First-principles data

crystal, symmetry, case, theory, calculated energy band gap [eV]
Sc4HfNi5, P4/mmm, "(101) surface, 9.2 Å film", HSE06 hybrid DFT, 0.00
potassium oxide, P4_2/mnm, -, GW (G0W0@r2SCAN), 1.75